amorphous InGaZnO4, In atom (bonded to 5 O at 2.07 to 2.18 Å), defect-free, quenched sample 2 | LAK on r²SCAN geometries (remark: such values missed their lab check, which had only other elements; a learned potential made the glass) | ¹¹⁵In nuclear quadrupole coupling constant (C_Q) -157 MHz